| Compound | Symmetry | Case | Method | Remark | Result |
|---|---|---|---|---|---|
| pristine Mo(110) | - | C atom (bonded to N and 3 C; one of 2 alike) of intact adsorbed SiH2(NHtBu)2, surface concentration Γ = 0.65 nm⁻² | RPBE ΔSCF on r2SCAN+rVV10 geometries | not checked against measurements; at best metastable, as a reacted form is lower | core-level C 1s binding-energy shift (relative to C bonded to N and 3 C in gaseous SiH2(NHtBu)2, after adding the adsorbate-free surface's work function) -0.42 eV |
| Ge(100)-(2×1), with one OH and one H on each dimer, and every OH on the same side of the row | - | C atom (in CHO; bonded to H and O, and to O of the surface) of reacted CO (turned into CHO2 (with OH from the slab, on Ge)), coverage 0.78 per nm² | PBEsol ΔSCF on r2SCAN+rVV10 geometries | not checked against measurements; other products may be lower; less sure, as electrons probably drifted into a level that the hole pulls down | core-level C 1s binding-energy shift (relative to C bonded to O in gaseous CO) -3.89 eV |
| amorphous Al2O3 with 7.2 OH per nm² | - | C atom (bonded to 2 H and 2 C; one of 2 alike) of intact adsorbed BuNH2, coverage 0.90 per nm² | PBEsol ΔSCF on r2SCAN+rVV10 geometries | not checked against measurements; one small patch, and a learned potential made the glass; the surface is metastable, as it has a lower form | core-level C 1s binding-energy shift (relative to C bonded to 2 H and 2 C in gaseous BuNH2, a mean over 2 such atoms) -0.19 eV |
| (101) face of alpha-cristobalite SiO$_{2}$ carrying 4.9 hydroxyls per square nanometre as single silanols | - | C atom (in C5H5FeO3; bonded to H, 2 C and Fe; one of 3 alike) of the adsorbed product of the step O-Fe(C5H5)* + O3 → O-Fe(C5H5O3)* (earlier: FeCp2 binds at O-H and loses Cp as CpH), surface concentration Γ = 0.61 nm⁻² | PBEsol ΔSCF on r2SCAN+rVV10 geometries | not checked against measurements; the product may have lower forms; less sure, as electrons probably drifted into a level that the hole pulls down | core-level C 1s binding-energy shift (relative to C bonded to H, 2 C and Fe in gaseous FeCp2) 0.22 eV |
| fluorinated m-HfO$_{2}$(001) with 7.6 bridging F/nm² | - | C atom (bonded to 3 H and C) of intact adsorbed EtOH, surface concentration Γ = 0.95 nm⁻² | HSE06 ΔSCF on r2SCAN+rVV10 geometries | not checked against measurements; one of several forms of this termination; the surface is metastable, as it has a lower form | core-level C 1s binding-energy shift (relative to C bonded to 3 H and C in gaseous EtOH) 0.24 eV |
| carbon (C) | Fd$\bar{3}$m | Be–Sn complex (Be$_{\mathrm{C}}$–Sn$_{\mathrm{C}}$), charge 0, atom: C with 3 C at 1.52 to 1.56 Å, 1 Be at 1.66 Å and 1 Sn at 2.30 Å, 1.7 Å from the defect | r2SCAN ΔSCF | such values missed their lab check; one k-point can split like atoms by about 0.3 eV | core-level C 1s binding-energy shift (relative to the perfect crystal) -1.21 eV; initial-state part of the C 1s shift (relative to the perfect crystal) -1.03 eV; final-state (screening) part of the C 1s shift (relative to the perfect crystal) -0.18 eV |
| O-precovered Ru(0001) (0.25 ML, hcp sites, 2×2) | - | C atom (in C2H5Zn; bonded to 3 H and C) of reacted ZnEt2 (split into C2H5Zn (on Ru) and C2H5 (on Ru)), surface concentration Γ = 0.57 nm⁻² | PBEsol ΔSCF on r2SCAN+rVV10 geometries | not checked against measurements; other products may be lower | core-level C 1s binding-energy shift (relative to C bonded to 3 H and C in gaseous ZnEt2, after adding the adsorbate-free surface's work function) -1.11 eV |
| 4H-silicon carbide | - | Sc–O complex (Sc$_{\mathrm{Si}}$–O$_{\mathrm{i}}$), 4H polytype, charge -3, on the Si site with 4 C at 1.88 to 1.89 Å, atom: C with 3 Si at 1.79 to 1.86 Å and 1 Sc at 2.17 Å, 2.2 Å from the defect | HSE06 ΔSCF on r2SCAN geometries | such values missed their lab check | core-level C 1s binding-energy shift (relative to the same site in the perfect crystal) -2.61 eV; core-level C 1s binding-energy shift (relative to the mean over C's sites in the perfect crystal) -2.63 eV |
| bare RuAl(110) surface | - | C atom (in C12H13Ru; bonded to H, 2 C and Ru; one of 5 alike) of reacted (benzene)(1,3-cyclohexadiene)ruthenium (split into C12H13Ru (on Al and Ru) and H (on Ru)), surface concentration Γ = 1.00 nm⁻² | PBEsol ΔSCF on r2SCAN+rVV10 geometries | not checked against measurements; other products may be lower | core-level C 1s binding-energy shift (relative to C bonded to H, 2 C and Ru in gaseous Ru(C6H6)(chd), a weighted mean over 8 such atoms, after adding the adsorbate-free surface's work function) -0.86 eV |
| bare wurtzite ZnO(10-10) | - | C atom (in C5H7O2; bonded to H and 2 C) of reacted acetylacetone (enol) (split into C5H7O2 (on Zn) and H (on O)), coverage 0.75 per nm² | PBEsol ΔSCF on r2SCAN+rVV10 geometries | not checked against measurements; other products may be lower | core-level C 1s binding-energy shift (relative to C bonded to H and 2 C in gaseous Hacac) -0.80 eV |
| H-terminated Si$_{0.5}$Ge$_{0.5}$(100)-(2×1) (one H per dimer atom) | - | C atom (in C6H18N3Sn; bonded to 3 H and N; one of 6 alike) of the adsorbed product of the step Si-H* + Sn(NMe2)4 → Si-Sn(NMe2)3* + HNMe2, surface concentration Γ = 0.82 nm⁻² | HSE06 ΔSCF on r2SCAN+rVV10 geometries | not checked against measurements; one random arrangement of the alloy; the product may have lower forms | core-level C 1s binding-energy shift (relative to C bonded to 3 H and N in gaseous Sn(NMe2)4) -1.17 eV |
| β-Si3N4(0001) with 6.0 NH2 and 6.0 NH per nm² | - | C atom (in a molecule with no bond to the surface; bonded to 3 C and Hf; one of 2 alike) of intact adsorbed Hf(MeCp)2Me(OMe), coverage 0.67 per nm² | PBEsol ΔSCF on r2SCAN+rVV10 geometries | not checked against measurements | core-level C 1s binding-energy shift (relative to C bonded to 3 C and Hf in gaseous Hf(MeCp)2Me(OMe)) -1.04 eV |
| bare r-TiO$_{2}$(110) (rutile phase) | - | C atom (in C2H5Zn; bonded to 2 H, C and Zn) of the adsorbed product of the step ZnEt2 → ZnEt* + Et*, surface concentration Γ = 0.87 nm⁻² | PBEsol ΔSCF on r2SCAN+rVV10 geometries | not checked against measurements; the product may have lower forms | core-level C 1s binding-energy shift (relative to C bonded to 2 H, C and Zn in gaseous ZnEt2) -0.06 eV |
| gaseous (dimethylamino)silane (SiH3(NMe2)) | - | C atom (bonded to 3 H and N; one of 2 alike), free gas-phase molecule | CCSD(T) with a fixed core hole on r2SCAN+rVV10 geometries | - | core-level C 1s binding-energy shift (relative to C bonded to 4 H in gaseous CH4) 0.74 eV |
| hydroxylated β-Ga$_{2}$O$_{3}$(010) at a terminal OH coverage of 5.8 nm⁻² and a bridging OH coverage of 5.8 nm⁻² | - | C atom (in C2H6GaO; bonded to 2 H, C and Ga) of the adsorbed product of the step O-GaEt2* + H2O → O-GaEt(OH)* + C2H6 (earlier: GaEt3 binds at O-H and loses Et as C2H6), surface concentration Γ = 0.73 nm⁻² | PBEsol ΔSCF on r2SCAN+rVV10 geometries | not checked against measurements; the product may have lower forms | core-level C 1s binding-energy shift (relative to C bonded to 2 H, C and Ga in gaseous GaEt3) -0.12 eV |
| bare Si(100), with buckled dimers (p(2×2)) | - | C atom (bonded to H and 2 C; one of 3 alike) of intact adsorbed pyridine, coverage 0.85 per nm² | HSE06 ΔSCF on r2SCAN+rVV10 geometries | not checked against measurements; less sure, as electrons probably drifted into a level that the hole pulls down | core-level C 1s binding-energy shift (relative to C bonded to H and 2 C in gaseous pyridine, a mean over 3 such atoms) -0.18 eV |